Computed values

Calculations on the first transition state in the aqueous oxidation of the Si-Si bond of Si(SiH3)(OH)2-SiH3 (a cluster model of silicon) by H2O2 with H3O⁺ (3 further explicit waters, etchant at 1 mol/L, its parts already together, multistep oxidation; at this point: Si-O forms and H transfer) with B3LYP-D4/C-PCM yield a Si-Si distance (bond to the leaving group) of 2.352 Å, a magnitude of the imaginary frequency of 399 cm-1, a Si-O distance (forming bond) of 1.934 Å and an angle between the forming bond and the bond to the leaving group of 91 degrees.

Calculations on adsorbed MoOCl on silicon-terminated MoSi₂(101̄1) (hexagonal polymorph) with detailed balance with unit sticking on RPBE//rev-vdW-DF2 (remark: the same calculation in rev-vdW-DF2 missed its lab check on binding energies) yield a log10 of the desorption rate constant in s⁻¹ (200 °C) of -21.5, a log10 of the desorption rate constant in s⁻¹ (300 °C) of -14.4 and a log10 of the desorption rate constant in s⁻¹ (400 °C) of -9.5.

With rev-vdW-DF2 with HSE06 band edges, we obtain for a germanium substitutional on silicon in zircon-type ZrSiO₄ (chemical potentials referenced to the elemental phases) (remark: not checked against measurements) a formation energy with Fermi level in mid gap of 3.99 eV and a most stable charge with Fermi level in mid gap of 0.00 e.

Calculations on an O atom (bonded to 1 Ga and 3 Zn; 3.43 Å from the defect) at interstitial H (charge +1; as a hydroxyl; nearest metals Ga at 2.3 Å, Zn at 2.6 Å, Ga at 2.7 Å, Zn at 2.9 Å and Zn at 3.1 Å) in gallium zinc oxide (amorphous, 1 Ga per 5 Zn) with HSE06 on r²SCAN geometries (remark: such values missed their lab check; a learned potential made the glass) yield a quadrupole coupling C_Q of ¹⁷O of -2.63 MHz.

With transition-state theory on ωB97M-V//r²SCAN+rVV10, we obtain for the reaction O-H* + AlMe2(OiPr) → O-AlMe2* + iPrOH (AlMe2(OiPr) = isopropoxodimethylaluminium) at a full inhibitor layer of (dimethylamino)trimethylsilane (bound by SiMe3(NMe2) + H* → SiC3H9* + C2H7N; 2.7 per nm²) on OH-terminated amorphous Al₂O₃ (7.2 OH nm⁻²) (1.11 nm² surface unit cell, gas-phase pressure of 10 Pa) (remark: not checked against measurements; one patch of a glass that a learned potential made; the slab has a lower form; with estimated vibrations) a Arrhenius activation energy of desorption of the gaseous product (250 °C) of 0.94 eV and a log10 of the rate constant of desorption of the gaseous product in s⁻¹ (250 °C) of 9.0.

Calculations on a chlorine substitutional on aluminum in Ni₅Al₃ in Cmmm (2b Al sublattice, a axis shorter than b axis) with LAK + defect scattering theory (remark: not checked against measurements) yield a residual resistivity in the dilute limit (averaged over directions) of 32.9 μΩ cm per at.%.

Calculations on an In atom (neighbours O at 2.01, 2.08, 2.18, 2.23 and 2.24 Å; nearest metal Zn at 2.93 Å; 5.02 Å from the defect) at an O vacancy (charge +1; the missing O was bonded to 1 In, 1 Ga and 2 Zn; nearest metals Zn at 1.8 Å, Zn at 1.8 Å, In at 2.6 Å, Ga at 2.9 Å and Zn at 3.5 Å) in a-InGaZnO (In:Ga:Zn = 5:1:6) with DFT (r2SCAN) (remark: a learned potential made the glass; it may ionize in a larger cell; this form is never the stable one in HSE06) yield a net s spin on the atom (in its PAW sphere) of 0.003 electrons, a net p spin on the atom (in its PAW sphere) of 0.002 electrons and a net d spin on the atom (in its PAW sphere) of 0.001 electrons.

Calculations on O interstitial in 2:1:2 (In:Ga:Zn) amorphous In-Ga-Zn oxide (at a site where it rests at charge 0 as a peroxide ion, with O bonded to Zn at 1.99 Å, Zn at 1.99 Å, and O bonded to Zn at 1.96 Å, In at 2.24 Å, Fermi level at the conduction band minimum, against ½O2) with DD-PBE0 (remark: a learned potential made the glass; not checked against measurements, and a related check on crystals missed; one site in one model) yield a formation energy (charge 0) of 0.41 eV and a formation energy (charge -2) of -1.40 eV.

With DFT (r2SCAN), we obtain for interstitial ruthenium (Ruᵢ) diffusion in Ta in Im3̄m a Bader charge of Ru (at the transition state) of -1.48 e, a magnetic moment of Ru (at the transition state) of 0.0 μB, a relaxation volume (at the transition state) of 22.5 Å³ and a shortest Ru-Ta distance (at the transition state) of 2.29 Å.

Calculations on the 180° domain wall parallel to (101̄0) in ZnS (wurtzite, P6_3mc) (IDB* zigzag inversion domain boundary, +4% biaxial strain perpendicular to the c axis) with r²SCAN+rVV10 (remark: not checked against measurements) yield a wall energy of 120 mJ/m², a barrier for the whole wall to move one step of 191.1 mJ/m², a field that removes the barrier for the whole wall to move at 0 K of 20 MV/cm and a change in polarization across the wall of 116.5 μC/cm².

With ωB97M-V//ωB97X-D3(BJ), we obtain for the gas-phase reaction MoOCl4 + cyclo[OSiH2OSiH2] → MoO(OSiH2OSiH2Cl)Cl3 (second reactant: a molecular model of a siloxane ring of two Si; surface modeled: silica) (remark: not checked against measurements; the new group bends back onto the metal, which a surface may not allow) a reaction enthalpy at 298 K of -156.0 kJ/mol, a Gibbs energy of reaction at 100 °C and 1 bar of -99.2 kJ/mol, a Gibbs energy of reaction at 200 °C and 1 bar of -83.0 kJ/mol, a Gibbs energy of reaction at 300 °C and 1 bar of -66.9 kJ/mol and a Gibbs energy of reaction at 400 °C and 1 bar of -50.8 kJ/mol.

With RPBE//rev-vdW-DF2, we obtain for the reaction Al(N(CH3)2)(CH3)2* → Al(N(CH3)2)(CH3)* + CH3* on Mo(321) an activation barrier from the adsorbed reactant of 0.04 eV and an energy of the transition state relative to the gas-phase reactant of -1.46 eV.

With r²SCAN+rVV10, we obtain for HfO₂ (polar orthorhombic Pca2₁) doped with Sc on 6.25% of the cation sublattice and charge-balanced by vacancies on 1.56% of O sites ((111) thin film under -1% biaxial strain, one quasirandom Hf₃₀Sc₂O₆₃ supercell) a density of 10.220 g/cm³ and an effective polar phonon frequency of 319 cm-1.

With scalar-relativistic PBE0, we obtain for an isolated neutral S–Ru atom pair (lowest-lying state found, central collision (b = 0), energy in the centre-of-mass frame) (remark: not checked against measurements) a distance of closest approach (at 1 eV) of 1.620 Å, a distance of closest approach (at 3 eV) of 1.558 Å, a distance of closest approach (at 10 eV) of 1.420 Å, a distance of closest approach (at 30 eV) of 1.238 Å, a distance of closest approach (at 100 eV) of 1.002 Å and a distance of closest approach (at 300 eV) of 0.784 Å.

Calculations on interstitial tungsten (Wᵢ) diffusion in wurtzite GaN (path: the lowest for long-range travel within one plane, charge +2) with hybrid DFT (HSE06) (remark: a rival form or path lies close; not checked against measurements) yield a migration volume (positive if pressure raises the barrier) of 0.4 Å³.

With DFT-PBEsol, we obtain for an isolated iridium adatom on the (0001) surface of ruthenium subjected to 1.5% tensile biaxial strain (remark: the same calculation in r2SCAN+rVV10 missed its lab check on metal adatoms) an adsorption energy from the free atom (negative if bound) of -7.054 eV.

Calculations on an O atom (of a hydroxyl; neighbours Zn at 1.97 Å (which has 4 O), In at 2.12 Å (6 O); H at 0.971 Å; 0.97 Å from the defect) at interstitial H (charge +1; as a hydroxyl; nearest metals Zn at 2.4 Å, In at 2.7 Å, Zn at 2.9 Å, Ga at 3.0 Å and Zn at 3.0 Å) in amorphous InGaZnO4 (cooled at 3 K/ps) with r²SCAN with half a core hole (remark: such values missed their lab check; a learned potential made the glass; includes a lasting rearrangement of the glass) yield a shift of the onset of the O K-edge absorption (relative to the same atom without the defect) of 1.56 eV and a shift of the centroid of the O K-edge absorption (relative to the same atom without the defect) of 1.22 eV.

With r²SCAN+rVV10, we obtain for the etch step (*Si)3Si• + CHF3(g) → (*Si)3SiF + CHF2(g) (the dangling bond taking F from CHF3) on Si(111), with one F on each top Si atom (1.15 nm² cell) a zero-point correction to the activation barrier (from the adsorbed state) of -0.07 eV, a zero-point correction to the transition-state energy (relative to the separated reactants) of -0.05 eV, a zero-point correction to the adsorption energy before reaction of 0.02 eV and a zero-point correction to the reaction energy (from the separated reactants to the separated products) of -0.09 eV.

Calculations on the band of the bend of OH bonded to Ga and Si (one mode per cell) at the reacting site after the step O-H* + GaMe3 → O-GaMe2* + CH4 on α-cristobalite SiO2(101) with 4.9 single silanols per nm² (1.6 nm² cell) with r²SCAN+rVV10 (remark: such values missed their lab check in r2SCAN+rVV10; the product may have lower forms) yield a harmonic wavenumber of 1089 cm-1 and a harmonic wavenumber with D in place of H of 815 cm-1.

With scalar-relativistic r²SCAN, we obtain for an isolated neutral Ca–Bi atom pair (lowest electronic state found, classical scattering, repulsive part of the potential, Bi projectile on a stationary Ca target, lab-frame energy) (remark: not checked against measurements) a nuclear stopping cross section (at 621 eV) of 872 eV Å², a nuclear stopping cross section (at 1864 eV) of 1570 eV Å², a nuclear stopping cross section (at 6214 eV) of 2750 eV Å² and a nuclear stopping cross section (at 18643 eV) of 4270 eV Å².

With r²SCAN-D4//ωB97X-D3(BJ), we obtain for the GaBr₂ + Br channel of gas-phase GaBr₃ dissociation (remark: not checked against measurements) a bond dissociation energy at 0 K of 3.47 eV.

Calculations on the surface reaction CHCHCHCHCCHO(ads) + O(ads) → CCHCHCHCCHO(ads) + OH(ads) on Ir(211) with harmonic transition-state theory on optB88-vdW//rev-vdW-DF2 (remark: the same calculation in rev-vdW-DF2 missed its lab check on barriers; a much lower path may exist) yield a log10 of the forward rate constant in s⁻¹ (200 °C, per site at unit coverages) of -9.9, a log10 of the forward rate constant in s⁻¹ (300 °C, per site at unit coverages) of -5.8, a log10 of the forward rate constant in s⁻¹ (400 °C, per site at unit coverages) of -2.8 and a log10 of the backward rate constant in s⁻¹ (300 °C, per site at unit coverages) of -2.2.

Calculations on an ordered monolayer of the thiol C10H5F17S (R-SH → RS* + ½ H2, R = 1H,1H,2H,2H-perfluorodecyl) on clean gold (111) surface (grafting density 2.75 molecules/nm², 1 per simulation cell) with rev-vdW-DF2 (remark: this kind of calculation missed its lab check; without the metal adatoms that real thiolates bind; such changes were mostly too negative; without the herringbone reconstruction) yield a change in work function on coating of -0.25 eV.

With r²SCAN on PBEsol geometries, we obtain for amorphous solid Ti₅₄B₃₆N₁₀ (liquid-quenched) (remark: some light atoms bonded to each other; a learned potential made the glass) a rough share of the projected density of states at the Fermi level (on Ti) of 93 %, a rough share of the projected density of states at the Fermi level (on B) of 6 % and a rough share of the projected density of states at the Fermi level (on N) of 1 %.

With PBEsol + Landauer transport, we obtain for substitutional Zn on Ti sites at the (011) twin boundary in C54 TiSi₂ (3.53 solute atoms per nm², axes named a < b < c) (remark: the same calculation in r2SCAN missed its lab check on pure metals' clean boundaries; may not be converged) a specific resistance added to the clean boundary's of 2.17 fΩ m², a specific resistance of 2.96 fΩ m², a mean electron reflection probability of 64.4 % and a Landauer conductance per area of 0.2177 ×10¹⁵ S/m².

With DFT (r2SCAN), we obtain for an unsupported Ø 0.63 nm nanowire with [110] axial orientation, made of Cu in Fm3̄m (7 atoms per period) (remark: this method missed its lab check on elements' work functions) a work function of 4.47 eV.

Calculations on the gas-phase abstraction Rh(cod)Cp + OH → Rh(cyclo[CH2CH2CHCHCH2CHCHCH])Cp + H2O (cod: 1,5-cyclooctadiene) with r²SCAN-D4//ωB97X-D3(BJ) (remark: the same calculation in ωB97M-V missed its lab check on activation energies) yield an activation enthalpy at 298 K (from separated reactants, doublet path) of -22.6 kJ/mol.

Calculations on the reaction iPrOH → C3H7O* + H* (by C-H scission, on the surface's metal atoms; iPrOH = isopropanol) on TiN(100) (clean surface) (simulation cell cross-section 1.16 nm²) with r²SCAN+rVV10 (remark: not checked against measurements) yield a reaction energy (from the separated reactants to the adsorbed products, with the surface annealed) of -0.39 eV.

With r²SCAN+rVV10, we obtain for a C atom (bonded to 3 H and Si) of gaseous trichloro(methyl)silane (SiMeCl3) (free molecule) a bond length C-H of 1.09 Å and a bond length C-Si of 1.84 Å.

Calculations on an isolated neutral Ar–Pb atom pair (lowest-energy spin-unrestricted solution found) with scalar-relativistic r²SCAN yield a net number of unpaired spins (0.3 Å apart) of 0.00, a net number of unpaired spins (0.35 Å apart) of 0.00, a net number of unpaired spins (0.4 Å apart) of 0.00, a net number of unpaired spins (0.45 Å apart) of 0.00, a net number of unpaired spins (0.5 Å apart) of 4 and a net number of unpaired spins (0.6 Å apart) of 4.

Calculations on gaseous RuCpCl(CO) (name: carbonylchloro(cyclopentadienyl)ruthenium) with ωB97M-V//ωB97X-D3(BJ) yield a change in the cation's energy on relaxing from the neutral's geometry of -0.30 eV and a change in the anion's energy on relaxing from the neutral's geometry of -0.32 eV.

Calculations on an O atom (bonded to 2 In and 1 Ga; 3.29 Å from the defect) at interstitial H (charge -1; as a hydroxyl; nearest metals Zn at 2.4 Å, Zn at 2.4 Å, Ga at 2.5 Å, Zn at 2.6 Å and Ga at 2.8 Å) in a-InGaZnO (In:Ga:Zn = 4:2:3) with DFT (r2SCAN) (remark: not checked against measurements; a learned potential made the glass; it may ionize in a larger cell; metals trap two of the electrons, and in HSE06 such forms are almost never as stable as charge +1; without the cell's charged background, about 0.2 eV higher per unit of positive charge; with the core hole its sign may differ) yield an initial-state O 1s binding-energy shift (relative to its element's mean in the defect-free film) of 0.24 eV and an initial-state O 1s binding-energy shift (relative to the same atom without the defect) of 0.12 eV.